HSE06 gives K2MgSiS4 in I-42m an E_f of -1.28 eV/atom.